Compound & Space group & Case & Method & Calculated band gap [eV] \\
\hline
MgSn$_4$GeO$_6$ & - & 2D sheet & HSE06 & 3.4 \\
scotlandite (lead sulfite) & - & (010) surface plane, film 8.0 angstroms in thickness & HSE06@PBE & 3.6 \\
Pd6ZnHg & P-6m2 & - & PBE & 0.0 \\
rubidium fluorosulfite & P2$_1$/m, #11 & (001) surface plane, film 13.6 angstroms in thickness & PBE0@PBE & 6.5 \\